r²SCAN+rVV10 gives Sc-doped m-HfO2 (P21/c), 12.5 cat% Sc, with 3.12% compensating O vacancies (Hf28Sc4O62 SQS supercell, one configuration, matched to the polar phase's (001) plane at 0% biaxial strain, own lowest-energy orientation) an average Bader charge of Sc of 2.11 e, an average Bader charge of Hf of 2.71 e and an average Bader charge of O of -1.36 e.